Calculated properties

Task: estimate the r²SCAN+rVV10 result for the reaction PH3(g) → PH2* + H* (dissociative adsorption) at neighbouring atoms of two dimers in one row (bare Ge and bare Ge) on adsorbate-free Ge(001)-(2×1) (2.56 nm² slab cell).
Answer: length of the new P-Ge bond in the product 2.35 Å and length of the new H-Ge bond in the product 1.54 Å